DFT results

According to DFT-LDA, TaTiGe2Si2 [Amm2] has a V/N of 14.8 Å^3/atom. At the HSE level, ordered Mg0.5Zn0.5O [R3m] (at 4 GPa) shows a theoretical band gap Eg of 3.48 eV. When Mg0.5Zn0.5O (alloy) is measured, the band gap is 4.5 eV (film, metastable solid solution). According to r²SCAN+D3(BJ)-ATM, NaLi2VS2Se2 [Cmm2] has a mean high-frequency relative permittivity of 3.050 and a directionally averaged long-wavelength refractive index of 1.746. According to r²SCAN+D3(BJ), Ga2Al2Te3S3 [Cm] has a V/N of 24.3 Å^3/atom. At the HSE06+D3 level, orthorhombic silicon disulfide [Ibam] shows a theoretical smallest valence-to-conduction band gap at the same k-point of 4.507 eV. According to MACE-MPA-0 (machine-learned potential), In2GaPSb2 [P3m1] (remark: without LO-TO splitting) has a highest optical phonon frequency at Γ of 311 1/cm. According to GGA-PBEsol, LiTl2AlF6 [Fm-3m] has a lowest Γ-point phonon frequency excluding acoustic modes (imaginary reported as negative) of 61.89 1/cm, a mean high-frequency relative permittivity of 3.170, a directionally averaged long-wavelength refractive index of 1.780 and a ne − no of 0.000. At the HSE level, Ga2AlB3N2P4 [Cm] (-0.75% biaxial strain in the (001) plane) shows a lowest Γ-point phonon frequency excluding acoustic modes (imaginary reported as negative) of 94.06 1/cm.